Simulation summary

antipolar orthorhombic (Pbca) ZrO2 with Lu on 6.25% of the cation sites and compensating vacancies on 1.56% of the O sites, stress-free, one quasi-random Zr30Lu2O63 cell; r²SCAN+rVV10 (remark: not checked against measurements); energy relative to the polar Pca21 phase -9.7 meV per formula unit
gaseous Ga(C6H14NS)2Cl (C6H14NS has SMILES CN(C)CC(C)(C)[S-]), from the crystal with space group P212121, 4 formula units per primitive cell, hypothetical packing copied from the In analogue; rev-vdW-DF2; dipole moment 1.25 D; mean Ga-Cl bond length 2.246 Å; mean Ga-S bond length 2.263 Å; mean Ga-N bond length 2.411 Å